formula & case & functional & remark & result \\
\hline
amorphous In-Ga mixed oxide with a molar In-to-Ga ratio of 1:5 & Ga atom (bonded to 5 O; to 4 O without the defect; 2.72 Å from the defect) at interstitial H (charge -1; as a hydroxyl; nearest metals Ga at 2.4 Å, Ga at 2.5 Å, Ga at 2.5 Å, Ga at 2.7 Å and Ga at 2.8 Å) & LAK on r²SCAN geometries & such values missed their lab check; a learned potential made the glass; metals trap two of the electrons, and in HSE06 such forms are almost never as stable as charge +1; the sign means little, as η is near 1 & ⁷¹Ga C_Q -16.6 MHz \\
amorphous Ga-Zn oxide (Ga:Zn = 2:1) & Ga atom (bonded to 4 O; 3.85 Å from the defect) at interstitial H (charge +1; as a hydroxyl; nearest metals Zn at 2.3 Å, Ga at 2.4 Å, Zn at 2.8 Å, Ga at 3.0 Å and Ga at 3.1 Å) & HSE06 on r²SCAN geometries & such values missed their lab check; a learned potential made the glass & ⁷¹Ga C_Q -10.3 MHz \\
amorphous In-Ga oxide (In:Ga = 1:2) & Ga atom (bonded to 5 O; 3.70 Å from the defect) at an O vacancy holding one H (charge -1; as H on metal; the missing O was bonded to 1 In and 3 Ga; nearest metals Ga at 1.4 Å, Ga at 2.0 Å, Ga at 2.3 Å, In at 3.1 Å and Ga at 3.3 Å) & DFT-r2SCAN & such values missed their lab check; a learned potential made the glass; metals trap two of the electrons, and in HSE06 such forms are almost never as stable as charge +1 & ⁷¹Ga C_Q 16.1 MHz; asymmetry parameter η of the electric field gradient tensor 0.28 \\
Ga$_{2}$O$_{3}$ in the amorphous phase & Ga atom (bonded to 4 O; to 5 O without the defect; 2.29 Å from the defect) at an O vacancy holding one H (charge +1; as H on metal; the missing O was bonded to 3 Ga; nearest metals Ga at 1.7 Å, Ga at 1.9 Å, Ga at 2.3 Å, Ga at 3.0 Å and Ga at 3.7 Å) & HSE06 on r²SCAN geometries & such values missed their lab check; a learned potential made the glass & ⁷¹Ga C_Q 11.8 MHz \\
amorphous In-Ga-Zn oxide (In:Ga:Zn = 1:4:1) & Ga atom (bonded to 4 O at 1.82 to 1.88 Å) (the highest in coupling of 3 such), defect-free, quenched sample 6 & HSE06 on r²SCAN geometries & such values missed their lab check; a learned potential made the glass & ⁷¹Ga C_Q 32.6 MHz \\